Simulation summary

r²SCAN predicts that orthorhombic CoTiNiAl (No. 47) (remark: doubtful: it includes the strain energy of another functional's geometry) has a formation energy of -0.49 eV per atom.